DFT results

Li2MgGeO4 (P2/m); r²SCAN+rVV10; density ρ: 4.20 g cm⁻³; energy above the convex hull of competing phases: 45 meV atom⁻¹; E_coh per atom: 4.91 eV atom⁻¹
TmAlSi (Cmcm); r²SCAN; density ρ: 6.60 g cm⁻³; energy above the convex hull of competing phases: -10 meV atom⁻¹; total density of states (TDOS) at EF: 0.27 per eV per atom
TiV2H6 (Immm), no spin; r²SCAN; density ρ: 4.47 g cm⁻³; E_coh per atom: 3.45 eV atom⁻¹; total density of states (TDOS) at EF: 0.38 per eV per atom
MgIr (Pm-3m); GGA-PBE; density ρ: 11.86 g cm⁻³; E_coh per atom: 4.65 eV atom⁻¹; total density of states (TDOS) at EF: 0.89 per eV per atom